β-Ga$_{2}$O$_{3}$(010) with a hydroxyl coverage of 5.8 terminal plus 5.8 bridging OH per nm², reaction O-H* + SiCl4 → O-SiCl3* + HCl (first ligand exchange), 1.37 nm² cell | rev-vdW-DF2//r²SCAN+rVV10 (remark: not checked against measurements; includes a rearrangement of the surface; other bonds change too) | ΔE$_{ads}$ of the pre-reaction complex (negative when bound) -0.94 eV
the transition state of the gas-phase abstraction GaF3 + SiCl3 → GaF2 + SiCl3F, doublet path | ωB97X-D3(BJ) | absolute value of the imaginary frequency 103 1/cm | d(Ga–Si) of the additional bond between the reactants 2.59 Å | MBO of the extra Ga–Si bond between the two reactants 0.41 | q$_{Hirshfeld}$ (first reactant fragment) -0.16 e | net spin population (α − β) on the first reactant moiety 0.43
Cr-doped Cu Σ5 (310)[001] symmetric tilt grain boundary (fcc), substituting for Cu 3.3 Å from the boundary plane, one solute atom per 0.81 nm² | DFT (r2SCAN) (remark: this method missed its lab check) | dopant or impurity segregation energy, bulk Cu substitutional site as zero (negative if trapped) 0.05 eV
amorphous mixed oxide of indium, gallium and zinc in the atomic proportions 3:2:1, O atom (bonded to 3 In; 3.52 Å from the defect) at interstitial H (charge -1; as H on metal; nearest metals In at 1.8 Å, Zn at 2.1 Å, Ga at 2.7 Å, Zn at 3.1 Å and Ga at 3.5 Å) | DFT (r2SCAN) (remark: not checked against measurements; a learned potential made the glass; usually not the lowest form at this charge; without the cell's charged background, about 0.2 eV higher per unit of positive charge; with the core hole its sign may differ) | O 1s BE shift (initial state only) vs. mean O BE of the defect-free film -0.53 eV | ΔE$_{B}$(O 1s, initial state) with respect to the same site in the defect-free cell -0.17 eV
CuCl$_{2}$ surface with (001) orientation, reaction Cu* + 2 Cl* + 2 CH3COOH(g) → Cu vacancy + Cu(CH3COO)2(g) + 2 HCl(g) at a top Cu atom (originally bonded to 4 Cl), 1.67 nm² cell | HSE06-D3(BJ)//r²SCAN+rVV10 (remark: r2SCAN+rVV10 missed its lab check on which materials etch; a lower magnetic state may exist; its electronic state is in doubt) | overall reaction energy per removed atom 3.81 eV
surface reaction CH$_{3}$CH$_{2}$OH* → CH$_{3}$CHOH* + H* on the (111) face of rhodium at an initial methylcyclopentadienyl (MeCp) coverage of 1.9 nm⁻², 1.57 nm² cell | harmonic transition-state theory on rev-vdW-DF2 (remark: this method missed its lab check on clean surfaces' barriers) | log10 k$_{f}$(200 °C) in s⁻¹ 7.5 | log10 k$_{f}$(300 °C) in s⁻¹ 8.5 | log10 k$_{f}$(400 °C) in s⁻¹ 9.2 | log10(k$_{rev}$/s⁻¹) at 300 °C, per site at unit coverages 7.4
(101)-oriented alpha-cristobalite SiO$_{2}$ with 4.9 Q3 Si-OH surface sites per nm², band of the bend of OH bonded to Si (the higher in wavenumber of 2 such; one mode per cell) at the reacting site after the step O-HfBr3* + NH3 → O-HfBr2(NH2)* + HBr (earlier: HfBr4 binds at O-H and loses Br as HBr), 1.6 nm² cell | DFT (PBEsol) (remark: not checked against measurements; another conformer than in r2SCAN+rVV10; the product may have lower forms) | IR intensity per cell from the dynamic dipole normal to the surface 13 km/mol
individual Zr atom on a free-standing 1H-WS$_{2}$ monolayer in which O occupies one S site of the upper S plane, where it lands from above, in a periodic sheet of 81 atoms | r²SCAN+rVV10 | highest occupied molecular orbital (HOMO) energy with respect to the vacuum on the atom's side of the sheet -4.13 eV | E$_{LUMO}$ vs. vacuum level on the side with the atom -3.69 eV
O_i in low-density a-InGaZnO$_{4}$ (ρ = 5.53 g/cm³), at a site where it rests at charge 0 as a peroxide ion, with O bonded to Zn at 1.89 Å, In at 2.10 Å, and O bonded to Ga at 1.88 Å, Zn at 2.13 Å | hybrid DFT (HSE06) (remark: a learned potential made the glass; not checked against measurements, and a related check on crystals missed; one site in one model) | charge-state transition level (0/2-) referenced to the VBM 1.33 eV
monoclinic HfO2(010) between Mo(110) electrodes, O atom (bonded to 1 Al at 1.93 Å, 2 Hf at 2.10 to 2.16 Å and 1 Mo at 2.33 Å; bonded to the added Al; 1.6 Å into the monoclinic HfO2(010) from the electrode's outer plane) at Al on Mo's site (in the electrode's outer plane) in a stack | r²SCAN ΔSCF (remark: atoms' shifts narrowly missed their lab check; one small model of the interface) | ΔBE (O 1s, same atom, with defect minus without) 0.22 eV
TiSi (Pnma), interstitial C next to a vacancy of Ti | PBEsol + defect scattering theory (remark: not checked against measurements; only the initial slope, as a whole at.% may add far less; only metastable, as the same atoms are lower as a pair) | Δρ$_{0}$,avg/c in the dilute limit 83.4 μΩ cm per at.%
B in place of one Ni atom 4.0 Å below the ferromagnetic Ni(111) surface | RPBE on rescaled rev-vdW-DF2 geometries (remark: the same calculation in rev-vdW-DF2 missed its lab check on pure metals) | substitution energy of B for Ni (B referenced to gas-phase BH$_{3}$ minus 3/2 H$_{2}$, Ni to ferromagnetic bulk Ni) -0.02 eV